DFT results

We ran HISS on gallium incorporated on the silicon sublattice (Ga_Si) (6-fold site) in Ni12Hf2Si7 (P-3) (1 in 14) (remark: doubtful: the average over energy may be far from the value at the Fermi level itself, and can even change the other way) and found that its average DOS within approximately ±0.4 eV of the Fermi level is 0.299 states/eV per atom.
When HfNbTe4 (P-3m1) is calculated with rVV10, the average DOS within approximately ±0.4 eV of the Fermi level is 0.496 states/eV per atom.
We ran PBEsol on AuAgTe (C2/m) and found that its average DOS within approximately ±0.4 eV of the Fermi level is 0.220 states/eV per atom.
We ran HSE06 on a neutral silver-on-gold antisite defect (Ag_Au) (next to 6 Ag, 4 Au and 2 Ga) in GaAg6Au5 (C2/m) (36-atom cell) and found that its average DOS within approximately ±0.4 eV of the Fermi level is 0.240 states/eV per atom.
When Sn substituting for Ti in Ba3Ti2O6 (I4/mmm) (1 in 6) is calculated with r2SCAN (remark: doubtful: the average over energy may be far from the value at the Fermi level itself, and can even change the other way), the average DOS within approximately ±0.4 eV of the Fermi level is 0.342 states/eV per atom.
We ran PBEsol on iron incorporated on the palladium sublattice (Fe_Pd) (site 1 of 4) in Ag2Pd9Mn (P4/mmm) (1 in 18) and found that its average DOS within approximately ±0.4 eV of the Fermi level is 0.928 states/eV per atom, its DOS spin polarization near EF is -3.14 %, its total magnetization of the cell is 13.18 Bohr magnetons and its largest local spin magnetic moment μ_spin is 3.777 Bohr magnetons.
We ran HSE06 on a neutral copper-on-ruthenium antisite defect (Cu_Ru) in CuNiRu2 (P4/mmm) (36-atom cell) and found that its average DOS within approximately ±0.4 eV of the Fermi level is 0.742 states/eV per atom.
We ran vdW-DF3-opt2 on Au5Sn (R32) and found that its average DOS within approximately ±0.4 eV of the Fermi level is 0.290 states/eV per atom.
When Pb substituting for Ga (3-fold site) in Ba5Ga5Sn (P-6m2) (1 in 20) is calculated with HSE03, the average DOS within approximately ±0.4 eV of the Fermi level is 0.308 states/eV per atom.
When nickel incorporated on the tantalum sublattice (Ni_Ta) (site 1 of 2) in 4Hb-TaS2 (25% Ni) is calculated with rVV10, the average DOS within approximately ±0.4 eV of the Fermi level is 0.503 states/eV per atom, the DOS spin polarization near EF is -2.44 %, the total magnetization of the cell is 0.363 Bohr magnetons and the largest local spin magnetic moment μ_spin is 0.088 Bohr magnetons.
We ran PBEsol on a neutral germanium monovacancy (V_Ge) (9-fold site) in Sc4Y2Ge3O2 (I4/mmm) (33-atom cell) and found that its average DOS within approximately ±0.4 eV of the Fermi level is 0.585 states/eV per atom.
When cobalt incorporated on the molybdenum sublattice (Co_Mo) in β-Mn-type Al2Mo3C (1 in 12) is calculated with HISS, the average DOS within approximately ±0.4 eV of the Fermi level is 0.356 states/eV per atom.
When a neutral nitrogen self-interstitial (N_i) in InTi4SbN2 (P-6m2) (32-atom cell) is calculated with r2SCAN, the average DOS within approximately ±0.4 eV of the Fermi level is 0.525 states/eV per atom.
We ran optPBE-vdW on a neutral tellurium monovacancy (V_Te) (3-fold site) in ZrLaTe3 (C2/m) (30-atom cell) and found that its average DOS within approximately ±0.4 eV of the Fermi level is 0.653 states/eV per atom.
When Sn3NbS8 (P3m1) is calculated with BEEF-vdW, the average DOS within approximately ±0.4 eV of the Fermi level is 0.217 states/eV per atom.
When NiIr2Zr (P4/mmm) is calculated with r2SCAN, the average DOS within approximately ±0.4 eV of the Fermi level is 0.725 states/eV per atom.